When the neutral cadmium vacancy (V_Cd) (site 3 of 3) in ordered Cd0.75Zn0.25S0.5Te0.5 [P3m1, #156] (32-atom cell, μi = μi(pure element)) is calculated with DFT (LDA) (remark: doubtful: it includes the strain energy of another functional's geometry), the ΔEf is 2.69 eV.
When a neutral tantalum-on-cobalt antisite defect (Ta_Co) (site 2 of 2) in AlCo6Ta [P-6m2, #187] (24-atom cell, μi = μi(pure element)) is calculated with DFT-PBEsol, the ΔEf is 0.15 eV.
We ran DFT-r2SCAN on the neutral selenium vacancy (V_Se) in Pt2RbSe3 [R-3m, #166] (24-atom cell, μi = μi(pure element)) and found that its ΔEf is 2.91 eV.
We ran r²SCAN+SOC on a neutral zirconium-on-germanium antisite defect (Zr_Ge) in GeP2Zr4 [P21/m, #11] (28-atom cell, μi = μi(pure element)) (remark: doubtful: it includes the strain energy of another functional's geometry) and found that its ΔEf is 3.71 eV.
We ran DFT-r2SCAN on a neutral platinum-on-nickel antisite defect (Pt_Ni) (site 2 of 2) in FeNi2Pt [I4/mmm, #139] (48-atom cell, μi = μi(pure element)) and found that its ΔEf is -0.07 eV.
We ran DFT-r2SCAN on a neutral calcium self-interstitial (Ca_i) in Ca8N4Se [I-4m2, #119] (26-atom cell, μi = μi(pure element)) and found that its ΔEf is 1.46 eV.
We ran DFT-HSE06 on the neutral indium vacancy (V_In) (site 2 of 8) in ordered InP0.5As0.25Sb0.25 [Cm, #8] (32-atom cell, μi = μi(pure element)) (remark: doubtful: it includes the strain energy of another functional's geometry) and found that its ΔEf is 3.76 eV.
We ran SCAN on a neutral silicon-on-germanium antisite defect (Si_Ge) (site 4 of 7) in ordered Ge0.7Si0.3 [Cm, #8] (supercell size: 30 atoms, chemical potential limit: Si-rich) (remark: doubtful: it includes the strain energy of another functional's geometry) and found that its ΔEf is 0.05 eV.
We ran HSE06+D3(BJ) on a neutral Li interstitial in VSn4S5Se5 [P3m1] (45-atom cell, from the pure elements) (remark: doubtful: it includes the strain energy of another functional's geometry) and found that its ΔEf is -1.77 eV.
When the neutral aluminum vacancy (V_Al) (site 3 of 4) in Al4GaN6Sc [P3m1, #156] (36-atom cell, μi = μi(pure element)) is calculated with PET-OMat-S (machine-learned potential), the ΔEf is 8.86 eV.
We ran r²SCAN+SOC on a neutral Cd interstitial in Cd3ZnS3Se [Amm2] (32-atom cell, from the pure elements) (remark: doubtful: it includes the strain energy of another functional's geometry) and found that its ΔEf is 2.26 eV.
When a neutral bromine self-interstitial (Br_i) in cesium bromodiiodide (CsI2Br) [Pnma, #62] (32-atom cell, μi = μi(pure element)) is calculated with DFT-PBEsol (remark: doubtful: the cell, or its vacuum, may be too small for this result), the ΔEf is 0.05 eV.
When the neutral hydrogen interstitial (H_i) in SnTi6Zn [Pm-3, #200] (32-atom cell, μi = μi(pure element)) is calculated with DFT-PBEsol, the ΔEf is -0.62 eV.
We ran r²SCAN+SOC on a neutral N vacancy in Sr2PtNSb [P4/mmm] (30-atom cell, from the pure elements) (remark: doubtful: it includes the strain energy of another functional's geometry) and found that its ΔEf is 2.24 eV.
We ran DFT-r2SCAN on the neutral antimony vacancy (V_Sb) (site 2 of 2) in As5Ga7Sb2 [P1, #1] (28-atom cell, μi = μi(pure element)) and found that its ΔEf is 3.01 eV.
We ran r²SCAN+D3(BJ) on a neutral Y vacancy in YScCu [P31m] (27-atom cell, from the pure elements) and found that its ΔEf is 3.05 eV.
We ran PET-OMat-S (machine-learned potential) on the neutral phosphorus vacancy (V_P) (8-fold site) in P4Pd4Zr3 [Immm, #71] (33-atom cell, μi = μi(pure element)) and found that its ΔEf is 2.07 eV.
When a neutral lead self-interstitial (Pb_i) in ordered PbS0.5Se0.25Te0.25 [C2, #5] (32-atom cell, μi = μi(pure element)) is calculated with AM05 (remark: doubtful: it includes the strain energy of another functional's geometry), the ΔEf is 1.80 eV.
When a neutral S-on-Se antisite in Zn3S2Se [I-4m2] (30-atom cell, from the pure elements) is calculated with DFT-r2SCAN, the ΔEf is -0.33 eV.
We ran DFT-PBEsol on a neutral scandium-on-bismuth antisite defect (Sc_Bi) in BiSc4Se3 [Pmmm, #47] (32-atom cell, μi = μi(pure element)) and found that its ΔEf is 2.81 eV.
We ran DFT-HSE06 on the neutral strontium vacancy (V_Sr) in GaSn3Sr2Zn4 [P-4m2, #115] (30-atom cell, μi = μi(pure element)) (remark: doubtful: it includes the strain energy of another functional's geometry) and found that its ΔEf is 2.92 eV.
When the neutral selenium vacancy (V_Se) in GeLaSeY [R3m, #160] (28-atom cell, μi = μi(pure element)) is calculated with optB88-vdW, the ΔEf is 4.78 eV.
When the neutral silver vacancy (V_Ag) (site 1 of 3) in AgCu2 [Cm, #8] (supercell size: 36 atoms, chemical potential limit: Cu-rich) is calculated with DFT (LDA) (remark: doubtful: it includes the strain energy of another functional's geometry), the ΔEf is 1.86 eV.
When the neutral molybdenum vacancy (V_Mo) in Mo2N4NbTi [P-6m2, #187] (32-atom cell, μi = μi(pure element)) is calculated with DFT-PBEsol, the ΔEf is 2.49 eV.
We ran r²SCAN+rVV10 on the neutral sulfur vacancy (V_S) in Al2Cs2P2S [C2/m, #12] (35-atom cell, μi = μi(pure element)) and found that its ΔEf is 3.89 eV.
We ran PET-OMat-S (machine-learned potential) on the neutral boron interstitial (B_i) in NbNi8Pt3 [P3m1, #156] (36-atom cell, μi = μi(pure element)) and found that its ΔEf is 0.25 eV.
We ran DFT-r2SCAN on the neutral sulfur vacancy (V_S) (site 9 of 9) in ordered Sn0.8Ge0.2S0.9Se0.1 [P1, #1] (40-atom cell, μi = μi(pure element)) (remark: doubtful: it includes the strain energy of another functional's geometry) and found that its ΔEf is 2.08 eV.
When the neutral hydrogen interstitial (H_i) in r-boron nitride (supercell size: 64 atoms, chemical potential limit: B-rich) is calculated with r²SCAN+rVV10, the ΔEf is 3.42 eV.
We ran DFT-PBEsol on a neutral Bi vacancy (5-fold site) in RhPt2Bi4 [C2/m] (28-atom cell, from the pure elements) and found that its ΔEf is 2.39 eV.
When a neutral Zn-on-Cd antisite (next to 4 S) in Cd2Zn4S5Se [Cm] (36-atom cell, from the pure elements) is calculated with r²SCAN+D4+SOC (remark: doubtful: it includes the strain energy of another functional's geometry), the ΔEf is -0.33 eV.
When a neutral copper-on-iron antisite defect (Cu_Fe) in CuFeO3 [R-3, #148] (40-atom cell, μi = μi(pure element)) is calculated with DFT-r2SCAN (remark: not the ground state; doubtful), the ΔEf is 2.70 eV.
When the neutral oxygen vacancy (V_O) (site 5 of 5) in O11Sr4Ti4 [Pmm2, #25] (38-atom cell, μi = μi(pure element)) is calculated with DFT-r2SCAN (remark: doubtful: it includes the strain energy of another functional's geometry), the ΔEf is 6.23 eV.